At the r2SCAN level, the (112) surface of CaGa2Al2 (I4/mmm) (ending in Ga over CaAl2) shows an outward relaxation of surface Ga atoms relative to the slab center of -0.05 Å.
At the r2SCAN level, the (10-10) surface of HoB2 (P6/mmm) (ending in half a plane of Ho over B) shows an outward relaxation of surface Ho atoms relative to the slab center of -0.01 Å.